Computed values

DFT-LDA gives tetragonal BeMg3S4 (I-42m) (remark: doubtful: it includes the strain energy of another functional's geometry) a formation energy of -1.40 eV per atom.